Calculated properties

Calculations on KNiF4 (Cmcm) with r²SCAN+U yield an energy above the convex hull of competing phases of 85 meV per atom.
Calculations on Fe3VO6 (Pna21) with r²SCAN+U yield an energy above the convex hull of competing phases of 39 meV per atom.
With r²SCAN+D4, we obtain for (SCl2)(POCl3) (P-1, No. 2) an energy above the convex hull of competing phases of 38 meV per atom.
With r²SCAN+U, we obtain for Mn2Cr5O12 (manganese chromium oxide) (P-1, No. 2) an energy above the convex hull of competing phases of 25 meV per atom and a N(EF) of 0.13 per eV per atom.
With r2SCAN, we obtain for LaTiOsO6 (lanthanum titanium osmium oxide) (P4_2/m, No. 84) an energy above the convex hull of competing phases of 50 meV per atom.
Calculations on LiMg2AgC6 (lithium magnesium silver carbide) (P-1, No. 2) with r2SCAN yield an energy above the convex hull of competing phases of 450 meV per atom.
Calculations on CoF3 (cobalt fluoride) (I4/mcm, No. 140) with r²SCAN+U yield an energy above the convex hull of competing phases of 18 meV per atom.
Calculations on Mg2(SO4)(TeO3) (P1, No. 1) with r2SCAN yield an energy above the convex hull of competing phases of 52 meV per atom.
Calculations on MgBeH4 (magnesium beryllium hydride) (I4_1/amd, No. 141) with r2SCAN yield an energy above the convex hull of competing phases of 6 meV per atom.
With r²SCAN+U, we obtain for CuCr3O6 (copper chromium oxide) (R3, No. 146) an energy above the convex hull of competing phases of 4 meV per atom.
With r2SCAN, we obtain for CaAl3GeS5 (P-3m1) an energy above the convex hull of competing phases of 98 meV per atom.
With r²SCAN+D4, we obtain for AuAsTe (Pca21) an energy above the convex hull of competing phases of 25 meV per atom.